[r²SCAN] Hg₂Zn₂S₃Se (space group P3m1): lowest q = 0 optical phonon frequency ν_opt (minus sign if imaginary) = 21.20 1/cm
[PET-OMAD-S (machine-learned potential)] hexagonal close-packed Rb: lowest q = 0 optical phonon frequency ν_opt (minus sign if imaginary) = 23.64 1/cm